Computed values

When a neutral Sb-on-K antisite in K2Sb4S7 (space group C2/c) (26-atom cell, from the pure elements) is calculated with AM05 (remark: doubtful: it includes the strain energy of another functional's geometry), the formation energy is 2.92 eV. When neutral antisite Si on the Ge sublattice (next to 4 Ge) in Ge2Si3 (space group R3m) (in the silicon-rich limit, using a cell of 40 atoms) is calculated with GGA-PBEsol (remark: doubtful: it includes the strain energy of another functional's geometry), the formation energy is 0.09 eV. We ran GGA-PBEsol on a neutral N vacancy defect in rock salt titanium nitride (in the titanium-rich limit, using a cell of 32 atoms) and found that its formation energy is -0.98 eV. We ran r²SCAN on neutral interstitial Cu in intermetallic Cu2Al3 (space group P-3m1) (in the aluminum-rich limit, using a cell of 45 atoms) (remark: doubtful) and found that its formation energy is 0.46 eV. We ran GGA-PBEsol on neutral antisite Ge on the Sn sublattice in Sn2SiGeO8 (space group Immm) (supercell size: 24 atoms, reference: pure elements) and found that its formation energy is 0.08 eV. We ran GGA-PBEsol on a neutral Cu interstitial in FePI (space group Pmn2_1) (supercell size: 24 atoms, reference: pure elements) and found that its formation energy is 1.47 eV. When a neutral Sr vacancy defect (6-fold site) in intermetallic Sr3Hg2 (space group P4/mbm) (in the strontium-rich limit, using a cell of 30 atoms) is calculated with r²SCAN (remark: doubtful: it includes the strain energy of another functional's geometry), the formation energy is 1.71 eV. When a neutral N interstitial in iron disilicide (space group P4/mmm) (supercell size: 24 atoms, reference: pure elements) is calculated with GGA-PBE, the formation energy is 1.37 eV. We ran r²SCAN on a neutral O vacancy defect (next to 1 Ge) in Hf2GeSiO8 (space group C2) (supercell size: 24 atoms, reference: pure elements) and found that its formation energy is 4.38 eV. We ran PET-OMat-S (machine-learned potential) on a neutral Sb vacancy in CuAu-ordered InGaSb2 (space group P-4m2) (32-atom cell, from the pure elements) and found that its formation energy is 1.95 eV. We ran GGA-PBE on a neutral Mo-on-Ru antisite in MoRu (space group P-6m2) (36-atom cell, Mo-rich) and found that its formation energy is 0.96 eV. When neutral antisite P on the Ga sublattice in aluminum gallium phosphide AlGa3P4 (space group P-43m) (supercell size: 32 atoms, reference: pure elements) is calculated with GGA-PBE (remark: doubtful: it includes the strain energy of another functional's geometry), the formation energy is 2.67 eV. We ran PET-OMat-S (machine-learned potential) on a neutral W vacancy defect in NbWSSe3 (space group P3m1) (supercell size: 24 atoms, reference: pure elements) (remark: doubtful: it includes the strain energy of another functional's geometry) and found that its formation energy is 4.32 eV. We ran GGA-PBE on a neutral Li interstitial in Ba2SrTi3O9 (space group P4mm) (30-atom cell, from the pure elements) (remark: doubtful: it includes the strain energy of another functional's geometry) and found that its formation energy is 1.27 eV. When neutral interstitial Sn in tin germanide SnGe3 (space group Pmn2_1) (in the tin-rich limit, using a cell of 32 atoms) is calculated with r2SCAN+D3(BJ)-ATM, the formation energy is 2.85 eV. We ran PET-MAD-S 1.6+D3(BJ) (machine-learned potential) on a neutral Se interstitial in ScCu3Se3 (space group R-3) (28-atom cell, from the pure elements) and found that its formation energy is 1.97 eV. We ran GGA-PBEsol on a neutral S vacancy defect (site 2 of 3) in Na6S5O (space group P31m) (supercell size: 36 atoms, reference: pure elements) and found that its formation energy is 0.37 eV. When neutral interstitial As in GaAlPAs (space group Pmm2) (supercell size: 32 atoms, reference: pure elements) is calculated with LDA (remark: doubtful: it includes the strain energy of another functional's geometry), the formation energy is 3.28 eV. When neutral antisite Cu on the Cr sublattice in copper chromium disulfide (space group R3m) (supercell size: 28 atoms, reference: pure elements) is calculated with GGA-PBEsol, the formation energy is 1.34 eV. When a neutral Al vacancy (next to 6 Al, 1 Co and 7 Ir) in Ir5CoAl6 (space group Cmmm) (36-atom cell, from the pure elements) is calculated with PET-OMat-S (machine-learned potential), the formation energy is 2.21 eV. When a neutral Co-on-Ti antisite in Ti4Co7Ge6 (space group Im-3m) (34-atom cell, from the pure elements) is calculated with LDA, the formation energy is 2.39 eV. We ran GGA-PBEsol on a neutral Ti vacancy defect (site 2 of 3) in titanium platinum silicide Ti3PtSi4 (space group Pm) (supercell size: 32 atoms, reference: pure elements) and found that its formation energy is 1.90 eV. When a neutral Ru vacancy in RuO2 (space group P42/mnm) (24-atom cell, Ru-rich) is calculated with optB88-vdW (remark: doubtful: it includes the strain energy of another functional's geometry), the formation energy is 3.35 eV. We ran optB88-vdW on a neutral W vacancy defect in titanium tungsten silicide Ti2WSi6 (space group C222) (supercell size: 36 atoms, reference: pure elements) (remark: doubtful: it includes the strain energy of another functional's geometry) and found that its formation energy is 3.07 eV.